Relaxed structures from a DFT study of interstitial H near the interface of Al2O3 on cation-terminated In0.5Ga0.5As(001)

They can include metastable forms and reference structures, such as a clean host or a free molecule. Learned potentials proposed many of the starting structures, and made any amorphous part.

A periodic cell (Al116As96Ga56H5In56O196, charge +1), relaxed in HSE06:
525
Lattice="11.849 11.7451 0 -11.849 11.7451 0 0.4268 0.5867 31.418" pbc="T T T"
In -5.34 5.63 0.041
In -5.347 17.395 0.003
Ga -2.76 3.142 0.101
O -3.988 10.582 0.131
O 7.869 10.577 0.135
In 0.505 11.83 0.08
In -11.358 11.863 0.075
Ga -2.779 14.871 0.063
Ga 2.672 3.325 0.241
Ga 2.669 15.043 0.234
In -0.411 6.596 0.277
In -0.44 18.359 0.274
In -5.713 11.793 0.469
In 6.145 11.794 0.472
Ga 2.934 9.148 0.833
Ga -8.939 9.165 0.847
Ga -2.886 9.26 0.833
Ga 8.97 9.266 0.849
As 4.408 4.742 1.522
As 4.4 16.47 1.525
As -1.588 16.442 1.642
As -1.578 4.709 1.668
As -4.193 13.54 1.657
As 7.663 13.539 1.668
As -4.307 7.446 1.76
As 1.567 7.455 1.825
As -10.143 13.41 1.829
As 1.707 13.394 1.827
As -4.305 19.189 1.753
As 1.551 19.202 1.823
As -1.293 10.756 1.87
As 10.562 10.763 1.882
As -7.415 10.612 2.016
As 4.441 10.606 2.01
In 0.064 3.207 3.119
In 0.06 14.949 3.095
In -5.902 15.003 3.073
In 5.945 14.999 3.081
Ga 3.124 6.074 3.199
Ga -2.809 12.094 3.22
Ga 9.04 12.092 3.235
Ga -2.941 17.797 3.248
Ga 3.118 17.814 3.19
Ga -2.941 6.065 3.261
In -5.836 8.948 3.283
In 6.019 8.946 3.281
In 0.1 9.103 3.301
In 0.099 20.848 3.314
Ga -8.824 12.081 3.407
Ga 3.028 12.072 3.402
As 1.711 4.612 4.635
As -4.19 10.514 4.622
As 7.656 10.512 4.63
As 1.706 16.348 4.62
As -1.512 1.824 4.719
As -4.305 4.606 4.7
As -7.487 7.572 4.735
As -1.519 7.564 4.679
As 4.367 7.579 4.739
As -7.358 13.534 4.72
As 4.488 13.527 4.718
As -1.509 13.568 4.704
As -4.301 16.346 4.697
As -1.524 19.301 4.678
As -10.142 10.52 4.801
As 1.704 10.519 4.791
In 0.124 6.108 6.11
Ga 8.983 9.05 6.143
Ga -2.864 9.057 6.139
In -5.782 11.971 6.121
In 0.066 12.038 6.15
In 6.06 11.97 6.125
In 0.127 17.843 6.101
In 0.064 0.29 6.161
Ga -2.901 3.206 6.198
Ga 3.066 3.2 6.168
In -5.846 6.115 6.17
In 6.008 6.114 6.164
Ga -8.792 9.05 6.241
Ga 3.053 9.06 6.236
Ga -2.892 14.945 6.191
Ga 3.059 14.94 6.16
As 1.699 1.724 7.633
As -1.489 4.672 7.619
As 4.423 4.656 7.647
As -4.236 7.6 7.621
As 1.678 7.568 7.648
As 7.612 7.593 7.624
As -7.38 10.53 7.636
As -1.506 10.53 7.611
As 4.453 10.54 7.639
As 10.337 10.526 7.618
As -4.22 13.431 7.645
As 7.611 13.44 7.648
As 1.695 13.468 7.628
As -1.478 16.406 7.614
As 4.414 16.394 7.642
As 1.679 19.294 7.647
In 0.091 3.188 9.093
Ga -2.852 6.137 9.081
Ga 3.062 6.115 9.104
In -5.812 9.056 9.122
In 0.072 9.055 9.082
In 6.02 9.054 9.106
Ga -8.775 11.986 9.08
Ga -2.847 11.972 9.117
Ga 3.062 11.997 9.093
Ga 8.981 11.975 9.109
In -5.817 14.92 9.085
In 0.096 14.925 9.103
In 6.009 14.919 9.099
Ga 3.058 17.838 9.115
Ga -2.839 17.872 9.072
In 0.071 20.782 9.074
As -4.225 4.666 10.541
As -10.164 10.501 10.521
As 1.67 10.523 10.542
As -4.189 16.389 10.534
As 1.679 4.671 10.566
As -1.484 7.573 10.584
As 4.441 7.558 10.576
As -4.199 10.5 10.602
As 7.616 10.505 10.586
As -7.402 13.446 10.551
As -1.467 13.431 10.59
As 10.36 13.445 10.567
As 4.419 13.458 10.581
As 1.684 16.388 10.591
As -1.49 19.31 10.58
As 4.447 19.293 10.568
Ga 3.061 3.182 11.964
In 6.101 6.117 12.023
Ga 3.018 9.024 11.971
Ga 8.972 9.012 12.035
In 11.95 11.946 12.017
In -5.769 12.024 12.032
In 6.046 12.013 12.037
Ga -2.827 14.936 12.02
Ga 3.043 14.912 12.049
Ga 8.991 14.949 11.996
Ga 3.033 20.755 11.965
In 0.119 6.13 12.082
Ga -2.846 9.009 12.067
In 0.122 11.968 12.087
In 0.114 17.863 12.076
In 6.059 17.855 12.066
As 1.688 1.741 13.426
As 4.5 4.59 13.419
As -7.417 10.474 13.354
As 4.387 10.483 13.385
As -1.485 4.631 13.519
As -1.47 10.45 13.545
As 10.332 10.473 13.481
As -4.181 13.514 13.515
As 7.629 13.533 13.483
As -1.45 16.352 13.542
As 4.434 16.377 13.5
As 1.695 19.359 13.544
As -4.188 7.549 13.585
As 1.699 7.622 13.569
As 1.69 13.471 13.566
As -4.181 19.288 13.576
Ga -8.749 11.973 14.743
Ga 3.167 6.071 14.831
In -5.845 9.106 14.9
In 5.959 9.067 14.869
Ga 3.107 11.93 14.892
Ga -2.822 11.99 14.925
Ga 8.979 12.001 14.874
Ga 3.071 17.838 14.95
In 0.061 3.108 14.974
In -5.824 14.929 15.014
In 5.977 14.907 15.007
In -0.008 20.73 15.019
Ga -2.831 6.027 15.062
In 0.043 8.996 15.132
In 0.109 14.929 15.107
Ga -2.785 17.78 15.051
As -10.244 10.701 16.211
As 1.902 4.513 16.259
As -4.37 10.716 16.333
As 7.426 10.71 16.257
As -7.281 13.167 16.311
As 4.56 7.434 16.391
As 4.572 13.188 16.395
As 4.499 19.304 16.399
As 1.698 10.591 16.465
As -1.448 13.309 16.522
As 10.357 13.329 16.466
As -4.155 16.287 16.542
As 7.634 16.28 16.533
As 1.785 16.416 16.504
As -1.417 19.174 16.631
As -1.448 7.399 16.672
Ga 8.835 9.142 17.427
Ga 2.888 20.797 17.421
Ga 2.933 8.796 17.558
Ga -3.092 9.072 17.575
Ga -8.709 14.577 17.62
Ga 3.089 14.614 17.653
In -5.447 6.428 17.818
In 0.563 5.915 17.911
In -5.25 18.251 17.86
In 0.429 0.54 17.971
Ga -2.961 14.55 18.021
Ga 8.909 14.612 17.997
In 0.394 12.215 18.102
O 1.458 7.852 18.247
O 1.511 19.759 18.18
In -5.745 12.117 18.294
In 6.249 12.11 18.299
In 0.506 17.926 18.282
O 1.608 2.196 18.544
O -4.474 8.128 18.452
O 7.599 8.198 18.526
O 1.639 13.835 18.624
H 4.893 9.287 18.798
O 9.001 10.324 18.894
O -4.006 13.239 18.94
O 7.903 13.309 18.95
O -7.49 15.088 18.93
H -2.124 3.758 18.98
O 3.988 9.544 19.025
O 4.335 15.058 18.983
H -2.192 15.427 19.05
O -9.032 10.028 19.097
O -3.178 10.17 19.177
O 3.405 6.049 19.475
O 3.38 17.762 19.535
O 4.46 12.394 19.617
O -7.51 12.47 19.591
Al 1.38 20.745 19.613
O 0.676 4.73 19.699
O -6.151 10.263 19.676
Al 4.601 4.857 19.759
Al 0.81 8.337 19.768
Al -4.68 9.296 19.788
O 0.74 16.371 19.765
Al 4.577 16.571 19.818
O -5.748 17.575 19.783
O 6.067 17.568 19.813
O -0.65 9.25 19.852
Al 7.7 9.351 19.936
O 6.228 10.435 19.877
O 11.712 11.852 19.913
O -0.289 21.155 19.94
Al 1.152 3.039 20.024
O -0.197 11.679 20.013
Al 10.277 10.723 20.072
Al -7.823 10.818 20.149
Al 1.189 14.709 20.09
Al -1.755 10.689 20.171
Al 4.468 10.791 20.324
O -0.081 18.707 20.439
Al -7.454 14.02 20.567
Al 4.421 13.972 20.584
O -0.055 7.094 20.698
O -0.355 2.578 20.82
O 2.244 8.388 20.812
Al -3.833 13.244 20.765
Al 8.05 13.267 20.768
O -0.348 14.236 20.817
Al 3.12 6.867 20.941
O -5.563 13.978 20.905
O 6.309 13.979 20.925
O 2.595 2.99 21.041
Al 3.1 18.552 21.016
O 2.273 20.062 20.968
O 9.348 9.447 21.131
O 9.614 12.244 21.095
O -2.27 12.285 21.115
O 2.634 14.664 21.115
Al 0.46 5.548 21.243
O -4.703 8.237 21.244
O 7.193 8.164 21.249
Al 0.456 17.271 21.236
Al -0.852 20.077 21.305
Al -5.665 6.711 21.377
Al 6.205 6.705 21.351
O -7.092 15.796 21.355
O 4.776 15.771 21.405
Al -1.007 8.458 21.51
O -3.266 14.865 21.505
O 8.6 14.878 21.512
O -2.375 9.698 21.561
Al -0.404 12.59 21.649
Al 11.466 12.641 21.608
O -8.668 10.639 21.798
O 3.332 10.59 21.772
O 2.135 5.697 21.925
O 4.553 6.957 21.945
O -4.502 11.942 21.921
Al -1.529 15.031 21.933
Al -5.111 15.451 21.92
Al 6.723 15.465 21.93
Al -1.53 3.329 21.955
O 7.414 12.017 21.988
O 2.115 17.403 21.993
O 4.547 18.674 22.008
O -0.904 4.973 22.224
O 4.362 12.897 22.172
O -7.538 12.968 22.16
O -0.894 16.671 22.224
Al 3.083 4.125 22.393
Al 2.174 9.283 22.369
O 1.288 12.639 22.392
O -10.579 12.715 22.383
O -4.922 17.196 22.375
O 6.941 17.212 22.385
O -2.059 7.458 22.535
Al 8.471 8.524 22.508
O 0.339 9.141 22.495
Al 3.084 15.833 22.452
O -1.93 19.185 22.477
O 0.312 20.782 22.524
Al 2.146 21.001 22.476
Al -3.479 8.618 22.586
Al -5.857 12.852 22.614
Al 6.032 12.885 22.653
Al -2.86 11.464 22.802
Al 9.013 11.559 22.826
Al -8.966 12.131 22.812
Al 2.914 12.071 22.835
O 10.89 11.419 22.945
O -0.975 11.467 23.042
O -0.815 2.343 23.247
O -0.803 14.069 23.237
O -5.314 14.45 23.359
O 6.563 14.481 23.387
Al -1.585 6.078 23.511
O 2.87 8.108 23.536
Al -1.56 17.799 23.494
O 1.617 3.792 23.575
O 8.637 9.965 23.608
O 1.626 15.492 23.618
O 2.877 19.852 23.638
O 4.167 4.778 23.671
O 4.165 16.513 23.711
Al 1.066 2.098 23.786
Al 3.83 6.586 23.77
O -3.361 10.005 23.761
Al 0.017 10.296 23.829
Al 1.079 13.8 23.783
Al 3.802 18.316 23.828
Al -0.042 21.97 23.803
O -4.298 7.717 23.912
O 7.644 7.71 23.883
O -2.984 12.913 23.931
O 1.867 10.371 23.995
O 8.893 12.94 23.99
Al -4.584 6.007 24.079
Al -4.592 17.764 24.063
O 1.784 22.077 24.052
O -2.899 5.213 24.262
O -2.896 16.962 24.25
O -0.09 6.405 24.418
O -5.666 12.219 24.38
O 6.218 12.247 24.406
O -9.039 13.045 24.357
O 2.841 13.037 24.353
O -0.082 18.109 24.438
Al -4.483 13.519 24.582
Al 7.379 13.556 24.625
Al 1.199 5.153 24.702
O 5.321 6.855 24.669
Al 1.192 16.853 24.736
O 5.265 18.559 24.774
Al -1.521 13.431 24.894
Al 10.342 13.485 24.942
Al 2.444 8.982 25.016
Al 8.245 8.979 25.09
Al 2.402 20.737 25.097
O 0.267 1.496 25.235
O 2.645 5.993 25.204
Al -3.691 8.959 25.168
O -0.789 9.594 25.223
O 0.264 13.191 25.218
Al -6.803 16.378 25.212
O -5.052 16.538 25.242
O -0.807 21.335 25.242
Al 5.04 16.431 25.263
O 6.804 16.55 25.277
O 2.635 17.69 25.262
O 6.413 9.593 25.373
O -5.501 9.567 25.458
O -2.353 7.598 25.564
O -2.326 19.344 25.556
Al -3.297 4.181 25.74
Al -0.423 7.812 25.698
Al -3.301 15.901 25.707
Al -0.427 19.528 25.709
O -1.58 3.413 25.793
Al 5.452 8.194 25.84
O -1.592 15.117 25.78
Al -6.452 8.17 25.934
Al -5.757 11.257 25.874
Al 6.121 11.258 25.879
Al -8.146 13.223 25.885
Al 3.723 13.227 25.889
O -3.992 14.275 26.034
O -7.225 14.785 25.956
O 4.636 14.798 25.976
O 3.771 8.774 26.13
O 7.876 14.298 26.081
O 1.286 8.355 26.154
O 1.253 20.073 26.217
O 3.726 20.525 26.215
O 1.061 4.35 26.282
O -2.087 12.263 26.28
O 9.789 12.287 26.306
O 1.045 16.056 26.319
O -7.256 11.842 26.556
O 4.613 11.835 26.551
O -3.231 9.718 26.732
O 8.633 9.743 26.68
Al -1.544 10.532 26.699
Al 10.326 10.541 26.707
Al 0.758 1.081 26.844
Al 0.761 12.815 26.832
O 4.54 5.386 26.852
O 4.535 17.121 26.928
Al 2.642 5.143 26.988
O -0.675 6.607 27.046
O 6.602 7.501 27.043
Al 2.626 16.861 27.032
Al -2.453 18.414 27.046
Al -0.388 3.707 27.093
Al -2.44 6.685 27.07
O -5.251 7.481 27.098
O 0.263 11.199 27.053
O 2.416 13.242 27.119
O -9.439 13.262 27.126
Al -0.423 15.423 27.099
O -0.691 18.314 27.052
O 0.277 22.952 27.065
O -4.886 12.081 27.222
O 6.983 12.089 27.226
O -3.128 16.817 27.243
O -3.105 5.081 27.275
Al -3.374 13.063 27.377
Al 8.492 13.061 27.398
Al 2.642 8.134 27.533
Al 2.614 19.86 27.6
Al -6.993 15.448 27.718
Al 4.864 15.429 27.746
O -0.273 2.109 27.872
O 1.953 6.501 27.938
O -0.284 13.821 27.868
Al 7.662 8.871 28.012
O 1.935 18.216 27.99
Al 5.613 6.369 28.081
Al -4.186 8.849 28.07
Al 5.617 18.089 28.138
O 3.112 3.854 28.186
O -0.986 9.458 28.196
O 3.11 15.564 28.214
O -0.997 21.231 28.215
O 4.2 7.603 28.343
Al 0.306 6.245 28.437
O 6.09 9.732 28.416
Al 5.442 12.141 28.367
Al -6.413 12.171 28.367
O -5.598 16.408 28.449
O -2.965 19.242 28.446
O 4.19 19.333 28.391
O -2.954 7.481 28.489
O -5.741 9.704 28.491
O -6.928 13.889 28.472
O 4.926 13.861 28.479
O -3.134 14.452 28.513
O 8.801 14.451 28.546
O 6.278 16.376 28.478
Al 0.274 17.959 28.452
O 2.009 9.549 28.639
Al 0.409 10.413 28.59
Al 0.395 22.189 28.62
O -0.051 4.534 28.679
Al -3.865 16.003 28.709
Al 8.019 15.995 28.737
O -0.085 16.248 28.694
O 1.988 21.301 28.68
O -2.587 12.099 28.843
Al -8.755 13.739 28.757
Al 3.095 13.711 28.759
O 9.261 12.097 28.854
O 3.738 11.919 29.145
O -8.111 11.938 29.15
Al -1.2 13.104 29.245
Al 10.607 13.175 29.24
Al -6.639 8.567 29.441
Al 5.22 8.585 29.392
Al -1.838 20.242 29.448
Al -1.815 8.495 29.462
O -3.35 9.538 29.521
O 8.464 9.534 29.493
O 6.188 7.129 29.72
O -0.354 7.216 29.678
Al 3.055 10.482 29.742
O -0.042 11.745 29.72
O -0.396 18.947 29.677
O -0.06 23.545 29.721
O -5.674 7.105 29.769
Al -8.794 10.502 29.755
Al -3.765 11.185 29.783
Al 8.091 11.182 29.791
O 6.534 12.045 29.846
O -5.317 12.063 29.84
O 1.735 2.162 29.915
O 1.723 13.868 29.912
Al 0.655 3.565 30.025
Al 0.644 15.275 30.023
O -3.552 16.512 30.432
O -3.536 4.762 30.458
O -0.959 14.413 30.549
O -0.946 2.712 30.562
O -7.664 9.389 30.579
O 4.203 9.38 30.555
H -7.714 15.016 30.677
H 4.141 14.987 30.681
O 1.502 4.668 31.081
O 1.497 16.374 31.077
O -1.388 8.784 31.193
O -9.691 10.793 31.237
O 2.164 10.759 31.227
O -1.402 20.548 31.177
